Simulation summary

compound; symmetry; method; result
Ag3Sc(PO4)2; C2/m, #12; r2SCAN shifted to the HSE06 gap; "refractive index at 589 nm (at 24° from c) 1.88; refractive index at 589 nm (along b) 1.91; refractive index at 589 nm (at 17° from a) 1.93"
Rb2NpO2F4; C2/m; r2SCAN shifted to the HSE06 gap; "refractive index at 589 nm (at 35° from c) 1.53; refractive index at 589 nm (along b) 1.55; refractive index at 589 nm (at 37° from a) 1.70"
BiGaWO6; P-31c, #163; r2SCAN shifted to the HSE06 gap; "refractive index at 589 nm (across c) 2.48; refractive index at 589 nm (along c) 2.53"
Sr11LaFe6Mo6O36; P1, #1; r2SCAN+U shifted to the HSE06 gap; "refractive index at 589 nm (at 39° from a) 2.04; refractive index at 589 nm (at 28° from c) 2.10; refractive index at 589 nm (at 44° from b) 2.37"
TlBa2YO5; Cmc21; r2SCAN shifted to the HSE06 gap; "refractive index at 589 nm (along a) 2.16; refractive index at 589 nm (along b) 2.21; refractive index at 589 nm (along c) 2.15"
KCuZrCl6; P-31c; r2SCAN+rVV10 shifted to the HSE06 gap; "refractive index at 589 nm (across c) 2.00; refractive index at 589 nm (along c) 1.80"
CsPbSbBr6; P312, #149; r2SCAN shifted to the HSE06 gap+SOC; "refractive index at 589 nm (across c) 2.18; refractive index at 589 nm (along c) 2.15"
double perovskite Sr2TbRuO6; -; r2SCAN shifted to the HSE06 gap; "refractive index at 589 nm (at 13° from a) 2.33; refractive index at 589 nm (along b) 2.33; refractive index at 589 nm (at 22° from c) 2.37"
Cu3TeS3Br; R3m, #160; r2SCAN shifted to the HSE06 gap; "refractive index at 589 nm (across c) 3.60; refractive index at 589 nm (along c) 3.13"
BaBr4; P-1; r2SCAN+rVV10 shifted to the HSE06 gap; "refractive index at 589 nm (at 41° from b) 1.83; refractive index at 589 nm (at 23° from c) 1.85; refractive index at 589 nm (at 44° from a) 3.21"
LaHo3S6; P21/m, #11; r2SCAN shifted to the HSE06 gap; "refractive index at 589 nm (along a) 2.63; refractive index at 589 nm (along b) 2.66; refractive index at 589 nm (perpendicular to the ab plane) 2.66"
PbPdP2O7; Pnma, #62; r2SCAN shifted to the HSE06 gap; "refractive index at 589 nm (along a) 1.95; refractive index at 589 nm (along b) 1.87; refractive index at 589 nm (along c) 1.97"
K2ReCl4F2; I4/mmm, #139; r2SCAN+rVV10 shifted to the HSE06 gap; "refractive index at 589 nm (across c) 1.83; refractive index at 589 nm (along c) 1.66"
Sr3Mn2O6; I4/mmm; r2SCAN+U shifted to the HSE06 gap; "refractive index at 589 nm (across c) 2.16; refractive index at 589 nm (along c) 2.05"
FeAlO2Cl2; Pmm2, #25; r2SCAN+U+rVV10 shifted to the HSE06 gap; "refractive index at 589 nm (along a) 2.07; refractive index at 589 nm (along b) 1.97; refractive index at 589 nm (along c) 2.00"
FrVMo2O8; P-3m1, #164; r2SCAN+U shifted to the HSE06 gap; "refractive index at 589 nm (across c) 1.96; refractive index at 589 nm (along c) 1.92"
CsScSe2; R-3m, #166; r2SCAN+rVV10 shifted to the HSE06 gap; "refractive index at 589 nm (across c) 2.71; refractive index at 589 nm (along c) 2.52"
BaSrTa2O7; Immm, #71; r2SCAN shifted to the HSE06 gap; "refractive index at 589 nm (along a) 2.05; refractive index at 589 nm (along b) 2.06; refractive index at 589 nm (along c) 2.08"
RbAmO2(CO3); P63/mmc, #194; r2SCAN shifted to the HSE06 gap; "refractive index at 589 nm (across c) 1.84; refractive index at 589 nm (along c) 1.92"
GdVO4; I41/amd; r2SCAN shifted to the HSE06 gap; "refractive index at 589 nm (across c) 2.04; refractive index at 589 nm (along c) 2.22"
SrFeRhO6; P312; r2SCAN+U shifted to the HSE06 gap; "refractive index at 589 nm (across c) 3.25; refractive index at 589 nm (along c) 2.91"
BaCr2PaO8; P-1, #2; r2SCAN+U shifted to the HSE06 gap; "refractive index at 589 nm (at 46° from a) 2.12; refractive index at 589 nm (at 39° from c) 2.14; refractive index at 589 nm (at 55° from b) 2.39"
SrPb(OH)2Br2; Cm; r2SCAN shifted to the HSE06 gap; "refractive index at 589 nm (nearly perpendicular to the ab plane) 1.94; refractive index at 589 nm (along b) 1.99; refractive index at 589 nm (at 7° from a) 2.05"
CeTiV2O6; P1, #1; r2SCAN+U shifted to the HSE06 gap; "refractive index at 589 nm (at 58° from c) 2.41; refractive index at 589 nm (at 57° from a) 2.63; refractive index at 589 nm (at 43° from a) 2.82"